DFT results

amorphous InGaZnO4 with a low mass density of 5.53 g cm⁻³, H atom (of a hydroxyl; nearest O at 0.986 and 1.85 Å; its O has Zn at 2.12 Å (which has 4 O), In at 2.17 Å (5 O), In at 2.21 Å (6 O)) at interstitial H (charge +1; as a hydroxyl; nearest metals In at 2.5 Å, Zn at 2.6 Å, In at 2.6 Å, Zn at 2.7 Å and Ga at 2.9 Å) by LAK on r2SCAN geometries (remark: such values missed their lab check, which had only other elements; a learned potential made the glass; includes a lasting rearrangement of the glass) => C_Q(²H) 0.228 MHz, ηQ 0.04